First-principles data

AlIrO4 (P21/c, no. 14) by MACE-MPA-0 (machine-learned potential) -> formation energy -1.80 eV per atom
In3Ti (I4/mmm, no. 139) by PET-OMAD-S (machine-learned potential) -> elastic constant C44 41.05 GPa, Poisson's ratio (Hill average) 0.273, longitudinal speed of sound in a polycrystal 4.207 km/s, transverse speed of sound in a polycrystal 2.351 km/s, elastic Debye temperature 284.9 K
Cd3MgSSe3 (Cm, no. 8), (010) slab, 4.2 Å film by PBEsol+D3(BJ) (remark: doubtful: it includes the strain energy of another functional's geometry) -> surface energy 0.58 J/m²
C6Ta2TiW3 (P4mm, no. 99), Sn atom occupying a Ta lattice site (site 2 of 2), 1 in 8 by PET-MAD-S 1.6 (machine-learned potential) -> substitution energy 5.29 eV
Cu2GeNiS4 (Fmm2, no. 42) by WC (remark: doubtful) -> largest spin moment on one atom 0.176 μB
BaGeAs2 (I-42d), (110) surface, 7.9 Å film by DFT (PBEsol) -> surface energy 0.46 J/m²
CuGaPt4 (C2/m, no. 12), (110) slab, 10.8 Å film by r²SCAN+SOC -> density of states within about 0.2 eV of the Fermi level 0.632 states/eV per atom
CHf2N3Ti2 (R3m, no. 160), neutral Hf antisite on the Ti site (next to 6 N), 32-atom cell, from the pure elements by DFT (PBEsol) -> formation energy -0.14 eV
S3Sc4Si (I4/mmm, no. 139), Se atom occupying a S lattice site (site 1 of 2), 1 in 12 by r²SCAN+SOC -> density of states within about 0.4 eV of the Fermi level 0.367 states/eV per atom
Au7CuAl2 (I4/mmm) by DFT (PBEsol) -> volume 17.1 Å³ per atom
STeW (Pmma, no. 51), 2D sheet, 1 layer by DFT (r2SCAN) -> ionization potential 5.11 eV
PbSSe3Zn3 (Pmm2, no. 25) by MS2 -> computed band gap 0.82 eV
CsZnAs (P63/mmc), neutral Zn-on-As antisite, 24-atom cell by BEEF-vdW (remark: doubtful: the moment doesn't fit the electron count, so bands are partly filled on this k-mesh) -> computed gap between filled and empty levels 0.000 eV
delafossite CuO2Y (R-3m, no. 166), Pb atom occupying an Y lattice site, 1 in 7 by DD-r²SCANH -> computed widest gap near the Fermi level 3.344 eV, computed gap between filled and empty levels 1.243 eV, net spin moment of the cell 1 μB, largest spin moment on one atom 0.180 μB [observed: undoped CuO2Y (phase not stated): optical gap = 3.5 eV]
N2WZr (P-6m2, no. 187), neutral W interstitial, 32-atom cell by DFT (r2SCAN) -> density of states within about 0.4 eV of the Fermi level 0.375 states/eV per atom
alpha-O4Sr2V, (100) slab, 7.6 Å film by HSE12s -> largest spin moment on one atom 0.883 μB